Simulation summary

* Sc3ZrN4 (space group Cmmm): r2SCAN (remark: 100% if the elements aren't told apart) share of the equilibrium shape on its main form of face 67 %
* Li3Mg2NbO6 (space group Fddd), neutral O-site vacancy, O-rich regime: r2SCAN formation energy 7.0 eV
* ThHfO4 (space group P2/c), interstitial He: r2SCAN binding energy of one added He atom -0.85 eV, volume that one added He atom takes up 2.1 Å³, change of the cell's net moment with one He atom added 0.00 μB
* full-Heusler Fe2TiGe(210) surface, spin-restricted: r2SCAN (remark: may be polar) surface energy 3.0 J/m2
* Sc3B4Br (space group P-6m2): r2SCAN volume 12 Å³/atom
* RbRh8Al6Te2 (space group P4/mmm): r2SCAN density 7.51 g/cm³, energy above competing phases 8 meV/atom, cohesive energy 5.13 eV/atom, states at Fermi level 0.35 per eV per atom
* TaNi2Os (space group Cmcm): r2SCAN density 15.59 g/cm³, cohesive energy 6.57 eV/atom, states at Fermi level 0.74 per eV per atom
* gadolinium monoxide (space group P3m1): r2SCAN+rVV10 density 8.21 g/cm³, energy above competing phases 67 meV/atom, cohesive energy 6.65 eV/atom, states at Fermi level 0.13 per eV per atom
* YPd(211) surface (space group Pm-3m): r2SCAN surface energy 1.2 J/m2
* LuPtSn (space group F-43m): r2SCAN volume 23 Å³/atom
* CsIr3O6 (space group P63/m): r2SCAN, with faces that a learned potential relaxed and DFT didn't formation energy of a 5 nm particle, from slabs that a learned potential relaxed and DFT didn't -0.824 eV per atom
* RbScTe2 (space group I4/mcm): r2SCAN+rVV10 volume 37 Å³/atom
* Ca4Ti3O10(110) surface (space group Pmc21): r2SCAN surface energy 1.1 J/m2
* BaSrTi2O6 (space group I4mm): r2SCAN net magnetic moment 0.0 μB/atom
* aluminum telluride (space group P61): r2SCAN+rVV10 net magnetic moment 0.0 μB/atom
* WSi2N4 (space group P63/mmc): r2SCAN+rVV10 shear modulus 101 GPa, Young's modulus 245 GPa
* Ba3Ca4H12BrCl (space group P-6): r2SCAN volume 16 Å³/atom
* InI (space group Cmcm), interstitial H: r2SCAN, against HSE06's band edges (remark: relaxed again to a volume 10% larger than its try's) defect's donor level, below the conduction-band bottom 0.70 eV, defect's acceptor level, above the valence-band top 1.06 eV, defect's deepest level, from the nearer band edge 0.70 eV, formation energy of interstitial H⁺ at the valence-band top 0.79 eV
* K3Fe2Co10As36 (space group P-1): r2SCAN bulk modulus 119 GPa
* Li2MgNi (space group F-43m), (100) surface, no spin: r2SCAN work function 3.2 eV
* CuAl2Cr3S8 (space group R3m): r2SCAN largest atomic moment 2.73 μB, magnetisation 0.00 T, lead of parallel spins over the best other order -6 meV per magnetic atom
* Fe6Al2C(211) surface (space group Fm-3m): r2SCAN surface energy 2.2 J/m2
* Ni5Fe4Te4 (space group I4/m): r2SCAN density 7.63 g/cm³, energy above competing phases 218 meV/atom, cohesive energy 3.86 eV/atom, states at Fermi level 0.60 per eV per atom
* CsBa7Ir12O38 (space group R3), neutral O-site vacancy, O-rich regime: r2SCAN formation energy 0.2 eV
* Zr6Cu3P8 (space group Pm): r2SCAN density 5.49 g/cm³, energy above competing phases 39 meV/atom, cohesive energy 5.42 eV/atom, states at Fermi level 0.30 per eV per atom
* Ba4CeMn3(PO4)8 (space group C2/m): HSE06 formation energy -2.5 eV/atom
* AcRhAsO (space group P4/nmm): r2SCAN density 8.93 g/cm³, energy above competing phases -116 meV/atom, cohesive energy 5.80 eV/atom, states at Fermi level 0.31 per eV per atom
* LiMg4RhF12(100) surface (space group I41md): r2SCAN surface energy 0.8 J/m2
* K4Ba(CN2)2S(112) surface (space group I4/mmm): r2SCAN surface energy 0.2 J/m2
* WSeS (space group P-3m1): r2SCAN+D4 net magnetic moment 0.0 μB/atom
* Ba2Pt3Ge3 (space group P63/mcm): r2SCAN+rVV10 net magnetic moment 0.0 μB/atom
* HgCd2S3 (space group Cc): r2SCAN+rVV10 density 5.72 g/cm³, energy above competing phases 18 meV/atom, cohesive energy 2.69 eV/atom